Calculated properties

amorphous HfO2 surface with an OH density of 6.7 nm⁻², reaction O-[C4H12NSi]* + Hf(MeCp)2Me(OMe) → O-Hf(MeCp)2(OMe)* + [C4H12NSi]Me (Hf(MeCp)2Me(OMe) = methoxo(methyl)bis(methylcyclopentadienyl)hafnium) at a full inhibitor layer of bis(dimethylamino)dimethylsilane (bound by SiMe2(NMe2)2 + H* → SiC4H12N* + C2H7N; 1.7 per nm²), less one molecule per cell,, supercell area of 1.19 nm² by r2SCAN+rVV10 (remark: an unconfirmed saddle; one patch of a glass that a learned potential made; other bonds change too) → d_TS(Si–C), reacting atoms 2.43 Å, d_TS(Hf–O), reacting atoms 2.38 Å, d_TS(Si–O), reacting atoms 1.70 Å, d_TS(Hf–C), reacting atoms 2.48 Å